Computed values

When YAlGe (Cmcm) is calculated with DFT (PBEsol), the resistivity at 300 K of a square wire 8 nm wide is 31.3 μΩ cm.

We ran r2SCAN+rVV10 on Cs<sub>2</sub>Sn<sub>2</sub>O<sub>3</sub> (Pmmn) and found that its mean electron effective mass is 0.45 m_e.

We ran a calculation of effective masses (r2SCAN on HSE06's structure, without spin-orbit coupling) on YSbSiO6 (P312) and found that its mean hole mass is 4.93 mₑ, its density-of-states mass of the electrons is 0.51 mₑ, its electron mass in the lightest direction is 0.48 mₑ, its electron mass in the heaviest direction is 0.64 mₑ, its electrons' distance to the next band at their edge is 2.34 eV and its density-of-states mass of the holes is 15.70 mₑ.

We ran rev-vdW-DF2 on SnF<sub>2</sub> (Cmcm) and found that its net magnetic moment is 0.00 μB/atom.